1. hydroxylated monoclinic ZrO₂(1̄11) surface (4.5 bridging OH/nm²), surface Zr atom (bonded to 6 O, and to F of the adsorbate; 1.2 Å below the adsorbate-free surface's top heavy atom) beside reacted CF2 (split into CHFO (with OH from the slab, on Zr) and F (on Zr)), coverage 0.75 per nm²: HSE06 ΔSCF on r2SCAN+rVV10 geometries (remark: its lab check passed, but had no case like this; its calibration, in a metal, may not carry over; other products may be lower; less sure for a transition metal in a compound) EB(Zr 3d5/2) (adsorbate-free surface E_vac = 0, calibrated to one experimental line) 186.41 eV